Calculated properties

BiInTe (space group P-3m1) (temperature: 300) was studied in HSE06+D3, where its share of the heat-carrying phonons' scattering that is by four-phonon collisions at 300 K by the Boltzmann equation in HSE06 equals 22.5 % and its free path beyond which half of the heat is carried at 300 K by the Boltzmann equation in HSE06 equals 30.0 nm.
Sn2BaP2 (space group R-3m) was studied in HSE06+D3, where its share of the heat-carrying phonons' scattering that is by four-phonon collisions at 300 K by the Boltzmann equation in HSE06 equals 18.5 % and its free path beyond which half of the heat is carried at 300 K by the Boltzmann equation in HSE06 equals 38.1 nm.
CaAl2O4 (space group P21/c) (temperature: 300) was studied in HSE, where its share of the heat-carrying phonons' scattering that is by four-phonon collisions at 300 K by the Boltzmann equation in HSE06 equals 15.6 % and its free path beyond which half of the heat is carried at 300 K by the Boltzmann equation in HSE06 equals 3.1 nm.
Within HSE, Ba6YMnB6O18 (space group P-1) (temperature: 300) is found to have a share of the heat-carrying phonons' scattering that is by four-phonon collisions at 300 K by the Boltzmann equation in HSE06 of 6.7 % and a free path beyond which half of the heat is carried at 300 K by the Boltzmann equation in HSE06 of 36.6 nm.
Within HSE, LaCrPO6 (space group Cc) (temperature: 300) is found to have a share of the heat-carrying phonons' scattering that is by four-phonon collisions at 300 K by the Boltzmann equation in HSE06 of 5.1 % and a free path beyond which half of the heat is carried at 300 K by the Boltzmann equation in HSE06 of 16.4 nm.
Cr2Mg3O7 (space group Cmc2_1) (temperature: 300) was studied in HSE, where its share of the heat-carrying phonons' scattering that is by four-phonon collisions at 300 K by the Boltzmann equation in HSE06 equals 11.7 % and its free path beyond which half of the heat is carried at 300 K by the Boltzmann equation in HSE06 equals 26.9 nm.
hübnerite (manganese tungstate) (temperature: 300) was studied in HSE, where its share of the heat-carrying phonons' scattering that is by four-phonon collisions at 300 K by the Boltzmann equation in HSE06 equals 6.1 % and its free path beyond which half of the heat is carried at 300 K by the Boltzmann equation in HSE06 equals 13.1 nm.
Within HSE, MnSO4 (space group Cmcm) (temperature: 300) is found to have a share of the heat-carrying phonons' scattering that is by four-phonon collisions at 300 K by the Boltzmann equation in HSE06 of 16.0 % and a free path beyond which half of the heat is carried at 300 K by the Boltzmann equation in HSE06 of 8.2 nm.
Within HSE, SrFeTeO6 (space group C2) (temperature: 300) is found to have a share of the heat-carrying phonons' scattering that is by four-phonon collisions at 300 K by the Boltzmann equation in HSE06 of 4.5 % and a free path beyond which half of the heat is carried at 300 K by the Boltzmann equation in HSE06 of 23.9 nm.
Within HSE, Ti2VP3O12 (space group R3c) (temperature: 300) is found to have a share of the heat-carrying phonons' scattering that is by four-phonon collisions at 300 K by the Boltzmann equation in HSE06 of 10.5 % and a free path beyond which half of the heat is carried at 300 K by the Boltzmann equation in HSE06 of 60.4 nm.
Within HSE, rutile manganese(II) fluoride (space group P4_2/mnm) (temperature: 300) is found to have a share of the heat-carrying phonons' scattering that is by four-phonon collisions at 300 K by the Boltzmann equation in HSE06 of 12.8 % and a free path beyond which half of the heat is carried at 300 K by the Boltzmann equation in HSE06 of 12.7 nm.
Within HSE06+D3, Sn3Te4 (space group R-3m) is found to have a share of the heat-carrying phonons' scattering that is by four-phonon collisions at 300 K by the Boltzmann equation in HSE06 of 8.1 %, a free path beyond which half of the heat is carried at 300 K by the Boltzmann equation in HSE06 of 18.8 nm and a share of the lattice thermal conductivity in HSE06 at 300 K that is left in grains of 50 nm of 69.3 %.
Within HSE, V2ScO6 (space group Cm) (temperature: 300) is found to have a share of the heat-carrying phonons' scattering that is by four-phonon collisions at 300 K by the Boltzmann equation in HSE06 of 16.3 % and a free path beyond which half of the heat is carried at 300 K by the Boltzmann equation in HSE06 of 5.4 nm.
V4Mn3Cs3O16 (space group P-1) (temperature: 300) was studied in HSE, where its share of the heat-carrying phonons' scattering that is by four-phonon collisions at 300 K by the Boltzmann equation in HSE06 equals 24.5 % and its free path beyond which half of the heat is carried at 300 K by the Boltzmann equation in HSE06 equals 2.0 nm.
Within HSE, rutile-type iron(II) fluoride (temperature: 300) is found to have a share of the heat-carrying phonons' scattering that is by four-phonon collisions at 300 K by the Boltzmann equation in HSE06 of 11.5 % and a free path beyond which half of the heat is carried at 300 K by the Boltzmann equation in HSE06 of 14.1 nm.
Ni3SeO6 (space group R3) (temperature: 300, grain: 20) was studied in HSE, where its share of the heat-carrying phonons' scattering that is by four-phonon collisions at 300 K by the Boltzmann equation in HSE06 equals 4.8 % and its free path beyond which half of the heat is carried at 300 K by the Boltzmann equation in HSE06 equals 53.6 nm.
Within HSE, Hg3ZnTe4 (space group I-42m) (temperature: 300) is found to have a share of the heat-carrying phonons' scattering that is by four-phonon collisions at 300 K by the Boltzmann equation in HSE06 of 29.1 % and a free path beyond which half of the heat is carried at 300 K by the Boltzmann equation in HSE06 of 61.8 nm.